Q: What does DFT-r2SCAN give for V3W2 (C2/m, monoclinic)?
A: The reflectance (450 nm) is 54 %, the reflectance (550 nm) is 56 %, the reflectance (633 nm) is 57 % and the reflectance (650 nm) is 58 %.

Task: estimate the r2SCAN+rVV10 result for Sr2InBiN (P4/mmm).
Answer: reflectance (450 nm) 50 %, reflectance (550 nm) 52 %, reflectance (633 nm) 53 % and reflectance (650 nm) 53 %

Task: estimate the DFT-r2SCAN result for LaPd2P2 (I4/mmm).
Answer: reflectance (450 nm) 44 %, reflectance (550 nm) 42 %, reflectance (633 nm) 44 % and reflectance (650 nm) 44 %

Task: estimate the DFT-r2SCAN result for Sc2Ta3C4 (C2/m, monoclinic).
Answer: reflectance (450 nm) 38 %, reflectance (550 nm) 44 %, reflectance (633 nm) 48 % and reflectance (650 nm) 49 %

Task: estimate the DFT-r2SCAN result for Mg8Ga2Al (Immm, orthorhombic).
Answer: reflectance (450 nm) 82 %, reflectance (550 nm) 79 %, reflectance (633 nm) 77 % and reflectance (650 nm) 77 %

Q: What does DFT-r2SCAN give for CaMg2Cu (Cmcm, orthorhombic)?
A: The reflectance (450 nm) is 76 %, the reflectance (550 nm) is 69 %, the reflectance (633 nm) is 63 % and the reflectance (650 nm) is 65 %.

Q: What does DFT-r2SCAN give for Li2Mg2NiPtIn2 (P-4m2, tetragonal)?
A: The reflectance (450 nm) is 33 %, the reflectance (550 nm) is 57 %, the reflectance (633 nm) is 61 % and the reflectance (650 nm) is 62 %.

Q: What does DFT-r2SCAN give for CaZn (Pnma, orthorhombic)?
A: The reflectance (450 nm) is 67 %, the reflectance (550 nm) is 73 %, the reflectance (633 nm) is 74 % and the reflectance (650 nm) is 75 %.

Task: estimate the DFT-r2SCAN result for antiperovskite Mn3ZnN.
Answer: reflectance (450 nm) 44 %, reflectance (550 nm) 47 %, reflectance (633 nm) 52 % and reflectance (650 nm) 52 %

Q: What does DFT-r2SCAN give for beta-ZrNiH (Cmcm, orthorhombic)?
A: The reflectance (450 nm) is 51 %, the reflectance (550 nm) is 58 %, the reflectance (633 nm) is 57 % and the reflectance (650 nm) is 57 %.

Task: estimate the DFT-r2SCAN result for Mg14ZnBi (P-6m2, hexagonal).
Answer: reflectance (450 nm) 87 %, reflectance (550 nm) 86 %, reflectance (633 nm) 86 % and reflectance (650 nm) 85 %

Q: What does DFT-r2SCAN give for Y6Pd13Al4 (Im-3m, cubic)?
A: The reflectance (450 nm) is 46 %, the reflectance (550 nm) is 48 %, the reflectance (633 nm) is 56 % and the reflectance (650 nm) is 57 %.